DFT results

| crystal | space group | case | theory | remark | result |
|---|---|---|---|---|---|
| single calcium adatom on suspended monolayer GaS without defects | - | - | rev-vdW-DF2 on r2SCAN+rVV10 geometries | the same calculation in r2SCAN+rVV10 missed its lab check | E_ads at the most favorable site, referenced to the isolated atom, positive for binding 1.59 eV; ETS (through-sheet penetration, free atom = 0) 0.88 eV |
| amorphous oxide of In and Zn in the atomic ratio 1:5 | - | Zn atom (bonded to 5 O; to 4 O without the defect; 2.17 Å from the defect) at interstitial H (charge -1; as a hydroxyl; nearest metals Zn at 2.2 Å, Zn at 2.3 Å, Zn at 2.4 Å, Zn at 2.4 Å and Zn at 2.5 Å) | DFT-r2SCAN | such values missed their lab check; a learned potential made the glass; metals trap two of the electrons, and in HSE06 such forms are almost never as stable as charge +1; includes a lasting rearrangement of the glass | ⁶⁷Zn quadrupole coupling constant (C_Q) 14.9 MHz; asymmetry parameter η of the electric field gradient tensor 0.27 |
| α-Al2O3 | - | substitutional Ir impurity at the Al site, charge +2, spin 1, about C1 symmetry, nucleus: Al with 6 O at 1.79 to 2.12 Å, 2.89 Å from the atom with the most spin | PBEsol on HSE06 geometries | the isotropic part lacks core polarization | a_iso(²⁷Al) 6.66 MHz; ²⁷Al anisotropic hyperfine constant b (A∥ = a + 2b) 1.09 MHz |
| orthorhombic Co2Si | Pnma | random vacancies on the Si sublattice, defect site fraction 3.1/100 overall, 9% on Si sites, spin-polarized with FM initial guess | DFT-PBEsol | - | crystallographic density Dx 7.87 g/cm^3; (V − V_perfect)/V_perfect at equal number of lattice sites (uncertainty ≥ 0.5 pp) -1.4 % |
| the reaction SiH2I2* → SiHI2* + H* on Si-terminated PtSi(011) (axes b < a < c) precovered with 5.1 F per nm² | - | 1.58 nm² cell | RPBE//rev-vdW-DF2 | any barrier to entering the layer is left out | energy of the activated complex relative to the reactant in the gas phase 1.27 eV |
| cubic MgZn7Se8 | F-43m | substitutional Rh impurity at the Zn site, ordered compound, not a random alloy, Wyckoff site 4b, 4 × Se at d_avg = 2.47 Å | DFT-HSE06 | - | PL FWHM (300 K, hole capture, initial charge -1) 0.29 eV |
| rutile SnO2 | P42/mnm | Co on Sn's site, charge -1, spin 2, about D2h symmetry, nucleus: Sn with 6 O at 2.05 to 2.09 Å, 3.68 Å from the atom with the most spin, mean of 4 alike | DFT-HSE06 | - | Voronoi spin population of the atom 0.002 electrons; Np↑ − Np↓ in the atom's PAW sphere 0.001 electrons; d contribution to the site's PAW-sphere spin magnetisation 0.002 electrons; f-projected spin magnetization within the atom's PAW sphere 0.001 electrons |
| tungstenite (WS2) | P63/mmc | substitutional C impurity at the S site, 2H polytype, at the measured lattice, charge -2, C3v symmetry, local vibrational mode: the 2nd highest of 3 | DFT-r2SCAN | - | kinetic energy distribution (KED) fraction for the C atom in the defect 0.92; angle between the c axis and the displacement of the defect C atom 2 degrees |
| the reactant complex of the gas-phase protolysis Ti(CH3)Cl3 + CH3OH → Ti(CH3O)Cl3 + CH4 | - | singlet | ωB97X-D3(BJ) | - | Ti–C distance (bond broken in the reaction) 2.04 Å; MBO(Ti–C) for the bond broken during the reaction 1.19; H–O distance (bond broken in the reaction) 0.97 Å; MBO(H–O) for the bond broken during the reaction 0.93; d(Ti–O) for the bond formed by the reaction 2.22 Å; Ti-O Mayer bond order (bond formed by the reaction) 0.30 |
| the gas-phase ligand exchange SiF3CH3 + Al(CH3)3 → SiF2(CH3)2 + Al(CH3)2F | - | - | transition-state theory with Eckart tunneling on ωB97M-V//ωB97X-D3(BJ) | not checked against measurements | log10(k∞/k_coll) at 100 °C -12.9; log10(k∞/k_coll) at 200 °C -11.5; log10(k∞/k_coll) at 300 °C -10.5; log10(k∞/k_coll) at 400 °C -9.8 |
| Ru(0001) with a quarter monolayer of atomic oxygen adsorbed at hcp hollows in a (2×2) arrangement | - | S atom (bonded to 3 Ru of the surface) of adsorbed atomic S, coverage = 0.99/nm2 | r2SCAN ΔSCF on r2SCAN+rVV10 geometries | - | S 2p3/2 binding energy (referenced to the Fermi level, calibrated to one measured line) 161.41 eV |
| the gas-phase dissociative electron attachment e⁻ + LaEt2(OH) → LaEt(OH) + C2H5⁻ | - | - | B2GP-PLYP-D3(BJ)//ωB97X-D3(BJ) | not checked against measurements | thermochemical onset at 0 K 2.85 eV |
| SiGe (space group F-43m) doped with 7.3×10²⁰ cm⁻³ Se occupying 3.12% of the Si sublattice | - | ordered alloy, neutral dopants in a periodic supercell, undoped r2SCAN lattice parameters, -43m site symmetry, without SOC | HSE06 on r2SCAN geometries | not checked against measurements; its carriers are neither clearly free nor bound | doped-to-undoped conduction band velocity ratio at the filling level for one electron per dopant, corrected for supercell band folding 0.96; spectral weight of the unfolded conduction band at the level corresponding to one electron per dopant 63 %; Se-projected weight of the conduction band at the EF expected for one electron per dopant 4.4 %; site-projected conduction-band weight (replaced atom, before doping, at the level reached with one electron per dopant) 1.4 % |
| amorphous In-Ga-Zn oxide (In:Ga:Zn = 4:1:1) | - | Zn atom (bonded to 4 O; 4.00 Å from the defect) at an O vacancy (charge 0; the missing O was bonded to 4 In; nearest metals In at 1.8 Å, In at 2.1 Å, In at 2.2 Å, In at 2.8 Å and In at 3.5 Å) | HSE06 on r2SCAN geometries | such values missed their lab check; a learned potential made the glass; includes a lasting rearrangement of the glass | ⁶⁷Zn quadrupole coupling constant (C_Q) -22.8 MHz |
| amorphous In-Ga-Zn-O (In:Ga:Zn = 2:1:1) | - | In atom (bonded to 5 O; to 6 O without the defect; 2.16 Å from the defect) at an O vacancy (charge 0; the missing O was bonded to 1 In, 2 Ga and 1 Zn; nearest metals Ga at 1.6 Å, Ga at 1.6 Å, In at 2.2 Å, Zn at 2.4 Å and In at 3.7 Å) | DFT-r2SCAN | not checked against measurements; a learned potential made the glass; with the core hole its sign may differ | initial-state chemical shift of the In 1s binding energy from its mean in the defect-free film 0.70 eV; In 1s BE shift (initial state only, same atom, defective minus pristine) 0.45 eV |
| the reaction CoCp(CO)2* → Co(CO)2* + (Cp)* on Co/Si-terminated CoSi(100) precovered with 1.9 (Cp) per nm² | - | 1.56 nm² cell | harmonic transition-state theory on rev-vdW-DF2 | this method missed its lab check on clean surfaces' barriers; the barrier may be far too high, as the path may not begin at the reactant's lowest pose; may be too fast, as any rise to the separated fragments isn't counted | log10 of the probability of reaction per impinging gas molecule at 300 °C, provided the layer does not block it 0.0 |